Q: What does GLLB-SC give for trigonal Mg<sub>2</sub>PbH<sub>6</sub> (No. 162)?
A: The direction-averaged hole mass m<sub>h</sub> (harmonic mean) is 0.490 m0.

Q: What does DFT-r2SCAN give for monoclinic Li<sub>4</sub>Nb<sub>4</sub>SO<sub>7</sub> (No. 8) (+1.5% biaxial strain in the (001) plane)?
A: The direction-averaged hole mass m<sub>h</sub> (harmonic mean) is 0.726 m0, the strain energy is 4.114 meV/atom and the mean in-plane normal stress in the tension-positive convention is 4.419 GPa.

Q: What does TASK give for triclinic C<sub>4</sub>H<sub>5</sub>BrClN<sub>3</sub> (No. 2) (remark: doubtful)?
A: The direction-averaged hole mass m<sub>h</sub> (harmonic mean) is 2.153 m0.

Task: estimate the mBJ result for fluorite CaF<sub>2</sub> (+1% uniaxial strain along [111]).
Answer: direction-averaged hole mass m<sub>h</sub> (harmonic mean) 2.646 m0

Q: What does HSE06+D3(BJ) give for triclinic C<sub>4</sub>H<sub>4</sub>BI<sub>3</sub>N<sub>2</sub> (No. 2) (remark: doubtful)?
A: The direction-averaged hole mass m<sub>h</sub> (harmonic mean) is 1.531 m0.

Q: What does r²SCAN+rVV10 give for cubic Sr<sub>3</sub>PbO<sub>4</sub> (No. 221)?
A: The direction-averaged hole mass m<sub>h</sub> (harmonic mean) is 0.181 m0.

Task: estimate the r²SCAN+D3(BJ) result for triclinic CH<sub>8</sub>N<sub>4</sub>O<sub>4</sub>Te (No. 2) (-2% biaxial strain in the (100) plane).
Answer: direction-averaged hole mass m<sub>h</sub> (harmonic mean) 2.799 m0, strain energy 0.042 meV/atom and mean in-plane normal stress in the tension-positive convention -0.131 GPa

Task: estimate the DFT-r2SCAN result for hexagonal BaPdO<sub>3</sub> (No. 194).
Answer: direction-averaged hole mass m<sub>h</sub> (harmonic mean) 2.930 m0

Task: estimate the DFT-r2SCAN result for orthorhombic Cd<sub>2</sub>ZnSSe<sub>2</sub> (No. 36) (+1.2% uniaxial strain along [100]).
Answer: direction-averaged hole mass m<sub>h</sub> (harmonic mean) 0.331 m0, strain energy 0.508 meV/atom and stress along the uniaxial loading direction (positive for tension) 0.665 GPa

Task: estimate the DFT-PBEsol result for hexagonal KCdGeO<sub>3</sub>F (No. 187) (on the lattice of KSrGeO3F) (remark: doubtful).
Answer: direction-averaged hole mass m<sub>h</sub> (harmonic mean) 3.322 m0

Q: What does rev-vdW-DF2 give for BiTeF (P63mc)?
A: The direction-averaged hole mass m<sub>h</sub> (harmonic mean) is 0.427 m0.

Task: estimate the DFT-r2SCAN result for rhombohedral Pb<sub>5</sub>S<sub>2</sub>SeTe<sub>2</sub> (No. 166).
Answer: direction-averaged hole mass m<sub>h</sub> (harmonic mean) 0.149 m0

Q: What does HLE16 give for hexagonal BN (No. 187) (+1% uniaxial strain along [1-100]) (remark: doubtful)?
A: The direction-averaged hole mass m<sub>h</sub> (harmonic mean) is 1.190 m0.

Q: What does DFT-r2SCAN give for Ag3NbS3Se (R3m)?
A: The direction-averaged hole mass m<sub>h</sub> (harmonic mean) is 0.739 m0, the G<sub>VRH</sub> is 11.40 GPa, the Young's modulus E in the Hill approximation is 29.56 GPa, the second-order elastic constant C<sub>11</sub> is 39.76 GPa and the second-order elastic constant C<sub>12</sub> is 15.17 GPa.

Task: estimate the GLLB-SC result for SiIBr2 (C2/m) (on the lattice of GeIBr2).
Answer: direction-averaged hole mass m<sub>h</sub> (harmonic mean) 1.946 m0

Q: What does DFT (LDA) give for wolframite-type MgWO<sub>4</sub> (No. 13) (+1% biaxial strain in the (001) plane) (remark: doubtful)?
A: The direction-averaged hole mass m<sub>h</sub> (harmonic mean) is 3.671 m0.

Q: What does DFT (LDA) give for rutile SnO2 (P42/mnm)?
A: The direction-averaged hole mass m<sub>h</sub> (harmonic mean) is 1.396 m0.

Q: What does DFT-HSE06 give for orthorhombic Li<sub>2</sub>CuTaSe<sub>2</sub>S<sub>2</sub> (No. 42) (remark: doubtful)?
A: The direction-averaged hole mass m<sub>h</sub> (harmonic mean) is 1.141 m0.

Q: What does DFT-PBEsol give for Cs4TaNb3N8 (P-4)?
A: The direction-averaged hole mass m<sub>h</sub> (harmonic mean) is 0.612 m0.

Task: estimate the DFT-PBEsol result for rhombohedral MgBe<sub>4</sub>SSe<sub>4</sub> (No. 160).
Answer: direction-averaged hole mass m<sub>h</sub> (harmonic mean) 0.579 m0

Q: What does DFT-PBEsol give for hexagonal Ga<sub>2</sub>Te<sub>3</sub> (No. 169)?
A: The direction-averaged hole mass m<sub>h</sub> (harmonic mean) is 0.272 m0.
As measured, Ga2Te3 (α, cubic, F-43m) has a hole mass of 0.23 m_e.

Q: What does DFT-PBEsol give for monoclinic CdAl<sub>4</sub>SbAs<sub>3</sub>Se (No. 6) (+2.25% biaxial strain in the (100) plane)?
A: The direction-averaged hole mass m<sub>h</sub> (harmonic mean) is 0.230 m0, the strain energy is 9.763 meV/atom and the mean in-plane normal stress in the tension-positive convention is 2.756 GPa.

Q: What does DFT-r2SCAN give for monoclinic Y<sub>6</sub>ScGaN<sub>8</sub> (No. 10)?
A: The direction-averaged hole mass m<sub>h</sub> (harmonic mean) is 0.421 m0 and the median energy of optical transitions is 5.041 eV.

Task: estimate the r²SCAN+rVV10 result for trigonal W<sub>3</sub>Se<sub>2</sub>Te<sub>4</sub> (No. 156) (-1.6% uniaxial strain along [1-100]).
Answer: direction-averaged hole mass m<sub>h</sub> (harmonic mean) 0.651 m0, strain energy 3.039 meV/atom and stress along the uniaxial loading direction (positive for tension) -2.476 GPa